Computed values

r²SCAN run on Ca9Ge2S8 in P2, (101) surface finished: specific surface energy = 0.50 J/m²
r²SCAN run on Tm8Ni3Pt21 in Fm-3m (remark: 4f moments left out; the magnetic order is undecided) finished: magnetic moment per atom = 0.07 μB per atom
r²SCAN run on Ba4BeO5 in P21 finished: modulus of elasticity in shear = 15 GPa, modulus of elasticity = 40 GPa
HSE06 run on Cu2TiO3 in P6_3/mmc, non-spin-polarized finished: formation energy per atom = -1.77 eV atom⁻¹
r²SCAN run on NaLa2Sb3O11 in Pn-3 finished: magnetic moment per atom = 0.00 μB per atom
a calculation of effective masses (r2SCAN on HSE06's structure, without spin-orbit coupling) run on BiAlO3 in R-3 finished: absolute CBM offset between spin channels = 0.00 eV, interband spacing to the next-higher band at the electron band edge = 0.94 eV, closest approach in energy of the top valence band to the next lower band around the VBM = 0.42 eV, lowest hole effective mass in any crystal direction = 1.06 m_e, hole effective mass in the heaviest direction = 1.53 m_e, magnitude of the exchange splitting of the valence band edge = 0.00 eV
r2SCAN+rVV10 run on LaIrSe3 in Pnma finished: volume per atom = 22.1 Å^3/atom
r²SCAN run on K3AgHgSb2 in Pc finished: magnetic moment per atom = 0.00 μB per atom
r²SCAN run on Mg4Ti3N6 in R3 finished: formation energy per atom = -1.39 eV atom⁻¹
r²SCAN run on TiW2B4 (112) in P4_2/mmc finished: workfunction = 4.59 eV
r2SCAN+rVV10 run on KCo2Sb2 in I4/mmm finished: theoretical density = 5.68 g/cm³, energy relative to the most stable decomposition products = 180 meV atom⁻¹, crystal binding energy relative to isolated atoms = 3.39 eV atom⁻¹, density of states at the Fermi level = 0.38 per eV per atom
r²SCAN run on LiSn4Se4S4 in F-43m finished: calculated bandgap energy = 0.00 eV